Calculated properties

silver copper phosphide AgCu5P (space group P4/mmm, #123), tellurium incorporated on the phosphorus sublattice (TeP), 1 out of 4 / HSE12s / mean density of states in a window of roughly ±0.4 eV centred on E_F 0.173 states/eV per atom
copper cobalt nickel sulfide CuCoNiS4 (space group Imma, #74), neutral copper-on-nickel antisite defect (CuNi), relative to the pure elements, supercell of 28 atoms / OFR2 (remark: doubtful: it includes the strain energy of another functional's geometry) / defect formation enthalpy ΔH_f 1.24 eV
magnesium vanadium iodide Mg2VI6 (space group P-1, #2), sulfur incorporated on the iodine sublattice (S(I)) (next to 3 Mg), 1 out of 24 / DFT-LDA (remark: doubtful: it includes the strain energy of another functional's geometry) / substitutional energy 0.57 eV
rubidium potassium copper phosphide Rb3K2CuP2 (space group R-3m, #166) / DFT (PBEsol) / bulk modulus K 20 GPa
lanthanum gold zinc silicide LaAuZn2Si (space group Imm2, #44) / DFT (PBEsol) / bulk modulus K 102 GPa
VPtS4 (space group C2/m), sheet, 2 layers / DFT-LDA / mean density of states in a window of roughly ±0.2 eV centred on E_F 0.436 states/eV per atom / degree of spin polarisation around E_F 12.55 % / maximum atom-resolved spin moment 0.714 μ_B
Pd5Te (space group C2/m), (110) surface, 9.2 Å film / PET-OMat-S (machine-learned potential) / surface energy per unit area 0.94 J m-2
intermetallic Ag5Al (space group Cmmm, #65), neutral vacant silver site (VAg) (site 2 of 3), supercell size: 36 atoms / DFT (PBEsol) / mean density of states in a window of roughly ±0.4 eV centred on E_F 0.301 states/eV per atom
intermetallic V3Pd6CuAg2 (space group Cmmm, #65) / r2SCAN meta-GGA / mean nearest-neighbour (NN) distance of copper for a coordination number of 12 2.787 Å
tantalum tungsten sulfide Ta2W3S10 (space group P1, #1), selenium incorporated on the sulfur sublattice (SeS) (site 10 of 10), 1 out of 20 / r2SCAN meta-GGA / mean density of states in a window of roughly ±0.4 eV centred on E_F 0.303 states/eV per atom
YPo (space group Fm-3m, #225), (10-10) facet, 7.6 Å thick layer / HSE06 hybrid DFT / WF 3.57 eV
Ag2TeS3 (space group Cc), (010) surface, 17.0 Å film / HISS+SOC (remark: doubtful: it includes the strain energy of another functional's geometry) / surface energy per unit area 0.26 J m-2
MoNi7 (space group Fm-3m), neutral Ni-on-Mo antisite, 32-atom cell / r2SCAN meta-GGA / average outward relaxation of the first-neighbor shell around the defect -0.018 Å / max. displacement of host atoms 0.018 Å
tungsten boride W3B2 (space group P4/mbm, #127), phosphorus incorporated on the boron sublattice (PB), 1 out of 12 / SG4 / substitutional energy 1.31 eV
Ti3VC2N2 (space group C2/m, #12) / DFT (PBEsol) / bulk modulus K 295 GPa
intermetallic SrCuBi (space group Cmcm, #63) / DFT (PBEsol) / polycrystalline shear modulus in the Voigt-Reuss-Hill approximation 30.07 GPa / Young's modulus (Voigt–Reuss–Hill average) 74.18 GPa / ν_H 0.234 / longitudinal wave speed c_L in a polycrystal 3.405 km s⁻¹ / transverse wave speed c_T in a polycrystalline solid 2.008 km s⁻¹ / Debye temperature from elastic constants 221.5 K